Computed values

[r²SCAN+U] SnFe2BiO6 in P1: electron mass (at 6° from [1−10]) = 0.81 m_e, electron mass (at 6° from [110]) = 0.84 m_e, electron mass (normal to the ab plane) = 3.1 m_e
[r2SCAN meta-GGA] HgCsAsO4 in P-1: electron mass (at 10° from a) = 0.45 m_e, electron mass (at 3° from b) = 0.64 m_e, electron mass (at 8° from the normal to the ab plane) = 0.84 m_e
[r²SCAN+rVV10] C18H18O5 in C2: electron mass (at 6° from a) = 4.6 m_e, electron mass (along b) = 8.5 m_e, electron mass (at 6° from the normal to the ab plane) = 24 m_e
[r2SCAN meta-GGA] TaBa2Li3N4 in C2/c: electron mass (at 3° from [10−1]) = 0.92 m_e, electron mass (along b) = 1.1 m_e, electron mass (at 5° from [101]) = 2.1 m_e
[r2SCAN meta-GGA] β-AlK3F6: electron mass (in the ab plane) = 0.56 m_e, electron mass (along c) = 0.57 m_e
[r²SCAN+rVV10] Pr2USe5 in Pnma: electron mass (along b) = 0.95 m_e, electron mass (along a) = 1.5 m_e, electron mass (along c) = 2.1 m_e
[r²SCAN+rVV10] P4O7Se in P-1: electron mass (at 4° from c) = 0.72 m_e, electron mass (normal to the bc plane) = 2.7 m_e, electron mass (along b) = 6.4 m_e
[r2SCAN meta-GGA] IrZnSr3O6 in C2/c: electron mass (at 41° from the normal to the ab plane) = 2.1 m_e, electron mass (along b) = 7.4 m_e, electron mass (at 41° from a) = 9.3 m_e